DFT (r2SCAN) run on AgBa₄Cu₅ in No. 38 finished: E_f = 0.0 eV/atom
DFT (r2SCAN) run on Ag₁₅Ge₈Mg₈Se₃₂Tl in No. 81, (100) slab finished: surface energy per unit area = 0.4 J m-2
the study of a defect (r²SCAN, against HSE06's band edges) run on AlS₆Sm₃ in No. 36, phosphorus at the sulfur position finished: defect formation energy at mid-gap under the most favorable growth conditions = 1.20 eV
DFT (r2SCAN) run on Nb₄S₄Ti in No. 8 finished: net spin moment = 0.0 μ_B/atom
r²SCAN+rVV10 run on BaCdSe₂ in No. 62 finished: bulk modulus B0 = 41 GPa
DFT (r2SCAN) run on Na₃Nb₄O₁₂Sr in No. 204 finished: E_f = -2.9 eV/atom
DFT (r2SCAN) run on Ba7PtTi32O72 in Amm2 finished: calculated band gap = 2.1 eV
r²SCAN+U+rVV10 run on Cr₄F₂O₉Si₂ in No. 150, (0001) slab finished: surface energy per unit area = 0.1 J m-2
DD-r²SCANH with spin-orbit coupling run on AlB₆O₁₈Sr₆Y in No. 148 finished: calculated band gap = 8.7 eV
r²SCAN+rVV10 run on AlCuMg₃Te₅ in No. 4 finished: E_f = -0.8 eV/atom
r²SCAN+rVV10 run on Be₄PoSe₃ in No. 6 finished: theoretical density = 5.30 g/cm^3, energy relative to the most stable decomposition products = 52 meV per atom, cohesive energy (E_coh) = 3.95 eV/atom
DFT (r2SCAN) run on MgSn(BO3)2 in R-3 finished: electron effective mass m* = 0.71 m0
DFT (r2SCAN) run on HfSiZr in No. 127 finished: theoretical density = 8.70 g/cm^3, energy relative to the most stable decomposition products = 3 meV per atom, cohesive energy (E_coh) = 6.38 eV/atom, N(EF) = 0.43 per eV per atom
a fit to the RPA's screening (on r²SCAN's bands) run on PbSSe₃Sr₃ in No. 221 finished: screening parameter μ = 1.18 Å⁻¹
r²SCAN+rVV10 run on GaHf2GeTe2 in P63/mmc finished: E_f = -0.6 eV/atom
DFT (r2SCAN) run on GeMgO₅Sr₂ in No. 46 finished: mean atomic volume = 14 Å³/atom
r²SCAN0 run on O₄Sr₂Zr in No. 61 finished: calculated smallest direct gap = 6.48 eV, theoretical density = 5.15 g/cm^3
DFT (r2SCAN) run on 2-MnP₄ finished: theoretical density = 4.10 g/cm^3, energy relative to the most stable decomposition products = -69 meV per atom, cohesive energy (E_coh) = 3.70 eV/atom [experiment: density 4.065 g/cm³ (triclinic 2-layer (2L), 298 K, X-ray density)]
DFT (r2SCAN) run on Co₂₇Mn₂₆Th in No. 221 finished: mean atomic volume = 12 Å³/atom
r²SCAN+rVV10 run on BiO₆Sr₂Ta in No. 14 finished: theoretical density = 7.53 g/cm^3, energy relative to the most stable decomposition products = 23 meV per atom, cohesive energy (E_coh) = 5.99 eV/atom
r²SCAN+rVV10 run on STa₄ in No. 129 finished: net spin moment = 0.0 μ_B/atom
hybrid DFT (HSE06) run on Ag₂Al₂S₃Te in No. 5 finished: calculated smallest direct gap = 2.66 eV, calculated band gap including spin-orbit coupling = 2.55 eV
DFT (r2SCAN) run on Au₂CoFe₆ in No. 71 finished: mean atomic volume = 13 Å³/atom
DFT (PBEsol) run on C₂CuNiY₂ in No. 139 finished: G = 66 GPa, Young's modulus = 170 GPa